Simulation summary

crystal	symmetry	method	CIE L*	CIELAB a*	CIE b*	chroma in the CIE L*a*b* colour space
Ba$_{3}$Ga$_{2}$Sb$_{4}$	C2/m	r²SCAN+rVV10	69	2	-3	3
Sc6Zn2Al	Immm	r²SCAN	79	-1	4	4
Ba$_{2}$Ag$_{3}$Zn	Fmmm	r²SCAN	83	0.00	2	2
YMo$_{2}$Si$_{2}$C	P4/mmm	r²SCAN	78	-2	10	10
SrCaLa2Ir	P4/mmm	r²SCAN	79	-4	8	9
NbNi$_{4}$Zn$_{5}$	P4/mmm	r²SCAN	78	6	5	8
Ni$_{2}$VGa	P4/mmm	r²SCAN	78	-1	2	2
CaLaMg$_{2}$Sn$_{2}$	P$\bar{3}$m1	r²SCAN	75	2	-2	3